formula, symmetry, theory, volume [Å³ per atom]
La2PdSi, Amm2, N12, 24.8
TiTaSi, I4/mmm, r2SCAN+SOC, 16.5